A Ti atom (in C2H8NOTi; bonded to O and N, and to 2 O of the surface) of the adsorbed product of the step (O)2Ti(NMe2)2* + H2O → (O)2Ti(NMe2)(OH)* + HNMe2 (earlier: Ti(NMe2)4 binds at O-H and loses NMe2 as HNMe2, then the grafted group loses NMe2 as HNMe2 to another O-H) on surface-hydroxylated anatase TiO2(001) (4.7 OH_t/nm²) (θ = 0.78 nm⁻²) was studied in PBEsol ΔSCF on r²SCAN+rVV10 geometries (remark: its lab check passed, but had no case like this; the real surface's full reconstruction is left out; one NMe2 had taken a further hydrogen beforehand, which the equation doesn't show; its calibration, in a metal, may not carry over; the product may have lower forms; less sure, as electrons probably drifted into a level that the hole pulls down; less sure for a transition metal in a compound), where its Ti 2p3/2 binding energy (referenced to the vacuum level of the adsorbate-free surface, calibrated to one measured line) equals 462.86 eV.
A surface Ti atom (bonded to 5 N, and to Cl and Ti of the adsorbate; level with the adsorbate-free surface's top heavy atom) beside the adsorbed product of the step TiCl4 → TiCl3* + Cl* on clean TiN(100) (θ = 0.86 nm⁻²) was studied in RPBE ΔSCF on r²SCAN+rVV10 geometries (remark: its lab check passed, but had no case like this; not fully relaxed in its magnetic state; its calibration, in a metal, may not carry over; the product may have lower forms), where its Ti 2p3/2 core-level binding energy relative to EF (calibrated against one experimental peak) equals 454.67 eV.